Calculated properties

formula & system & functional & average DOS within approximately ±0.2 eV of the Fermi level [states/eV per atom] \\
\hline
Sc3Zr & (0001) film, about 8 Å thick, with Lu for the outermost Sc & MGGAC & 1.296 \\